Computed values

Q: What does DFT-PBEsol give for Tl2NaSbO4 in I-4?
A: The ΔH_f is -1.1 eV atom⁻¹.